Crystal	Method	Remark	Thermochemical threshold energy at 0 K [eV]
the gas-phase dissociative electron attachment e⁻ + Ti(OMe)2 → Ti(OMe)⁻ + OCH3	CCSD(T)//ωB97X-D3(BJ)	not checked against measurements	4.39